Within r²SCAN, orthorhombic ZrBa5N4F2 in No. 38 is found to have an elastic constant C44 of 14.8 GPa, an elastic constant C55 of 18.4 GPa and an elastic constant C66 of 19.7 GPa.